DFT results

| Compound | Symmetry | Method | Result |
|---|---|---|---|
| tetragonal Y3Sb | P42/n, tetragonal | r2SCAN+rVV10 | nearest-neighbour Y–Sb distance 3.12 angstrom |
| tetragonal CrRh4ZnGa2 | P4/mmm, tetragonal | DFT (r2SCAN) | maximum sphere-projected spin moment 2.78 μB |
| hexagonal WCrIr6 | P-6m2, hexagonal | DFT (r2SCAN) | d ln M/d ln V 2.65; B 343 GPa |
| monoclinic Pd8GeBi2 | C2/m, monoclinic | DFT (r2SCAN) | volume-normalized absorption cross section of a small nanosphere in water (400–700 nm) 19 μm²/μm³; volume-normalized absorption cross section of a small nanosphere in water (700–1350 nm) 4.6 μm²/μm³ |
| monoclinic La2Fe2Ga2C | C2/m, monoclinic | DFT (r2SCAN) | AFM–PM transition temperature T_N 657 K; MFA critical temperature T_c 1060 K; Weiss constant θ -957 K; magnon bandwidth 316 meV; maximum magnon velocity 120 km s⁻¹; lowest magnon propagation speed 79 km s⁻¹ |
| tetragonal Sr2MgPd3Al4 | P-4m2, tetragonal | DFT (r2SCAN) | intraband plasma frequency 5.05 eV; root-mean-square Fermi velocity 5.83 ×10⁵ m/s; ρλ 11.6 ×10⁻¹⁶ Ω m²; min. plasma freq. 3.63 eV; largest principal plasma frequency 5.63 eV; ρλ product along the best axis 9.31 ×10⁻¹⁶ Ω m² |
| orthorhombic Mn2(PO4)Cl | Pna21, orthorhombic | r2SCAN+U shifted to the HSE06 gap | direct absorption onset at α = 1 μm⁻¹ 5.77 eV; theoretical onset–gap separation (E_onset − E_gap) 0.62 eV; direct absorption onset at α = 10 μm⁻¹ 6.26 eV; α_direct at λ = 589 nm 0.00 per μm; ideal solar conversion efficiency of a 0.5 micron thick PV cell without phonon-assisted absorption 0.0 % |
| monoclinic BaTiSiO5 | C2/c, monoclinic | DFT (r2SCAN) | 5p-projected electron count per Ba site in the occupied bands 5.9; occupied Ba 5p band center relative to the valence band maximum -9.77 eV; 3d-projected electron count per Ti site in the occupied bands 1.9; occupied Ti 3d band center relative to the valence band maximum -3.01 eV; 3p-projected electron count per Si site in the occupied bands 0.9; occupied Si 3p band center relative to the valence band maximum -3.92 eV |
| KNaZrS3 | C2/c | r2SCAN+rVV10 | size of the Na NMR quadrupolar coupling C_Q 1.10 MHz; highest Na NQR frequency 0.584 MHz; V_zz at the Zr nucleus -4.27 ×10²¹ V/m²; quadrupole asymmetry parameter for zirconium 1; size of the Zr NMR quadrupolar coupling C_Q 18.2 MHz; highest Zr NQR frequency 4.81 MHz |
| orthorhombic HfTaNi4 | Imma, orthorhombic | DFT (r2SCAN) | volume-normalized absorption cross section of a small nanosphere in water (400–700 nm) 7.0 μm²/μm³; volume-normalized absorption cross section of a small nanosphere in water (700–1350 nm) 6.6 μm²/μm³ |
| KAgHfF6 | P312 | DFT (r2SCAN) | electron band mass 0.72 m_e |
| monoclinic Y2ScZrAs4 | P2/m, monoclinic | DFT (r2SCAN) | nearest-neighbour Sc–As distance 2.76 angstrom; nearest-neighbour Zr–As distance 2.76 angstrom; nearest-neighbour Y–As distance 2.87 angstrom |
| Ta3Al2Si4 | C2 | DFT (r2SCAN) | intraband plasma frequency 3.78 eV; root-mean-square Fermi velocity 7.31 ×10⁵ m/s; ρλ 26.6 ×10⁻¹⁶ Ω m²; min. plasma freq. 3.45 eV; largest principal plasma frequency 4.01 eV; ρλ product along the best axis 24.1 ×10⁻¹⁶ Ω m² |
| CdTcF6 | R-3 | DFT (r2SCAN) | net magnetization 0.38 μB per atom |
| HfZr3Ir2 | Pmc21 | DFT (r2SCAN) | ρλ along the worst axis 23.9 ×10⁻¹⁶ Ω m² |
| cubic Sr2NiCmO6 | Fm-3m, cubic | r2SCAN+U | 2p-projected electron count per O site in the occupied bands 4.9; occupied O 2p band center relative to the valence band maximum -2.41 eV |